DFT results

According to LDA on r²SCAN+rVV10 geometries, a vacuum-separated Hf0.5Zr0.5O2 (101) slab containing 8 cation planes and constructed from the non-centrosymmetric orthorhombic structure (space group Pca2_1) (polar axis c, Hf and Zr in alternate planes, with 4 H2O taken up on each face per 37 Å² cell) (remark: the same calculation in r2SCAN+rVV10 missed its lab check; includes the effect of the field from its faces' net charge; it may have no barrier to the lower form; only metastable) has an E_ads per H2O on the clean slab (negative if exothermic) of -1.658 eV.
At the HSE06 on r²SCAN+rVV10 geometries level, a free-standing (011) film of 6 cation layers cut from polar orthorhombic (Pca21) ZrO2 (polar axis c, with 1 × (F⁻ added on the positive face and O replaced by F on the negative face) per 38 Å² cell) (remark: not checked against measurements; rough, as the bare film leaves this phase) shows a total-energy change from the pristine slab per charge pair introduced at the surfaces, with HF as reactant and H2O as product (negative = exothermic) of -1.447 eV.